Computed values

AlYO₃ (112̄0) surface in #167, 5.3-Å-thick slab by DFT (PBEsol) -> average nearest-neighbor distance 1.916 angstrom, film thickness measured between the outermost atomic centers 4.459 angstrom, smallest interatomic separation 1.811 angstrom
orthorhombic SnCa₂ (001) surface, 9.6-Å-thick slab by r2SCAN meta-GGA -> calculated band gap 0.00 eV; vs experiment: bulk SnCa2 (PbCl2 type, Pnma): band gap = 0.9 eV
ordered InSe₀.₅S₀.₅, antimony atom occupying a selenium lattice site in a sheet, 25% Sb doping by DFT (PBEsol) (remark: doubtful) -> work function φ 5.33 eV
Sn5Si3Ge2 in R3m by DFT (PBEsol) -> mean density of states in a window of roughly ±0.4 eV centred on EF 0.175 states/eV per atom, ΔH_mix relative to SnGe (R3m) and SnSi (R3m) 7.776 meV atom⁻¹
ordered Sc₀.₆Ga₀.₂Al₀.₁In₀.₁N in #38 by r2SCAN meta-GGA -> volume per atom 11.0 Å^3/atom
GaAl₂In₉N₁₂ in #157 by DFT (PBEsol) -> formation energy per atom -0.26 eV/atom
PdPtFe₂ (100) surface in #139, 5.7-Å-thick slab by PET-OMat-S (machine-learned potential) -> surface formation energy 2.00 J/m^2
Mo₅W₂ (001) surface in #12, 15.5-Å-thick slab by DFT (PBEsol) -> work function φ 4.01 eV
hexagonal La₂O₃ (0001) surface in #164, 18.5-Å-thick slab by DFT (PBE) -> electron affinity (EA) 1.56 eV; vs experiment: La2O3 (P-3m1): electron affinity = 1.9 eV
rutile CoF₂, aluminum atom occupying a cobalt lattice site, 1 out of 8 by DFT (PBE) (remark: doubtful: the moment doesn't fit the electron count, so bands are partly filled on this k-mesh) -> total magnetic moment per cell 2.682 Bohr magnetons, highest spin magnetic moment among all atomic sites 2.542 Bohr magnetons
β-Ti3Au in Pm-3n, neutral H interstitial, 32-atom cell by DFT (PBEsol) -> mean density of states in a window of roughly ±0.4 eV centred on EF 1.008 states/eV per atom
hexagonal close-packed Ir (101̄0) surface, 7.1-Å-thick slab by r2SCAN+rVV10 -> mean density of states in a window of roughly ±0.2 eV centred on EF 1.351 states/eV per atom